{"compound": "baddeleyite-type HfO2", "system": "Nb on the Hf site adjacent to the H interstitial, net spin 1 μB at charge +1 and 0 μB at charge 0, in a metastable form at charge +1", "method": "DFT-HSE06", "remark": "a lower electronic state was found; such values missed their lab check", "E(q = +1, Req of q = 0) − E(q = +1, Req of q = +1) [eV]": 2.83, "E(q = 0, Req of q = +1) − E(q = 0, Req of q = 0) [eV]": 2.37}